Within rVV10, Sb(S) (next to 3 Zr) in ZrHfSSe3 in No. 156 (1 in 6) is found to have a calculated gap between filled and empty levels of 0.000 eV.

Within r2SCAN, Si(As) in PtNaRbAs2 in No. 63 (1 in 16) is found to have a calculated gap between filled and empty levels of 0.000 eV.

Ni(Zr) (q = 0) (11-fold site) in Ni2Pd2TiZr2As4 in No. 1 (33-atom cell) was studied in PBEsol, where its calculated gap between filled and empty levels equals 0.000 eV.

Within PBE0, Nb substituting for Bi in Ba2BiTaO6 in C2/m (1 in 4) is found to have a calculated gap between filled and empty levels of 2.010 eV, a net spin moment of the cell of 2 μB and a largest spin moment on one atom of 1.396 μB.

Within HSE06, Cl(Se) in SnHgCu2S2Se2 in No. 42 (25% Cl) is found to have a calculated gap between filled and empty levels of 0.029 eV, a net spin moment of the cell of 0.994 μB and a largest spin moment on one atom of 0.219 μB.

V(In) (q = 0) (site 1 of 2) in ordered In0.5Ga0.5N in No. 9 (32-atom cell) was studied in LDA, where its calculated gap between filled and empty levels equals 0.000 eV.

Within LDA, Ru substituting for Cd in stannite Cu2CdGeSe4 in I-42m (1 in 4) is found to have a calculated gap between filled and empty levels of 0.000 eV.

Al(Mg) in Zn2MgTe3 in No. 4 (1 in 4) was studied in HSE06, where its calculated gap between filled and empty levels equals 0.000 eV.

Ca(Mo) in barium molybdate (BaMoO4) in No. 15 (1 in 4) was studied in HSE06, where its calculated gap between filled and empty levels equals 2.876 eV, its net spin moment of the cell equals 4 μB and its largest spin moment on one atom equals 0.743 μB.

Within HSE06, Cd(In) (site 1 of 2) in AlIn2As3 in No. 186 (1 in 16) is found to have a calculated gap between filled and empty levels of 0.000 eV.

Fe substituting for In (next to 2 P and 2 Sb) in In4P3Sb in Pmm2 (1 in 16) was studied in r2SCAN+rVV10, where its calculated gap between filled and empty levels equals 0.020 eV.

A neutral Se vacancy (site 1 of 4) in Pt4S3Se4Te in Cm (24-atom cell) was studied in HSE06, where its calculated gap between filled and empty levels equals 0.000 eV.

Sc(Zn) in wurtz-stannite copper zinc silicon sulfide (1 in 4) was studied in CAM-B3LYP, where its calculated gap between filled and empty levels equals 3.911 eV, its net spin moment of the cell equals 1 μB and its largest spin moment on one atom equals 0.669 μB.

GaCd2AgS2Se2 in No. 6 was studied in HSE06, where its calculated gap between filled and empty levels equals 0.167 eV.

Within HSE06, Br(Se) in SnCdCu2S2Se2 in No. 5 (1 in 8) is found to have a calculated gap between filled and empty levels of 0.000 eV.

Within HSE06, I(Se) in ordered CdSe0.4Te0.6 in No. 8 (1 in 6) is found to have a calculated gap between filled and empty levels of 0.000 eV.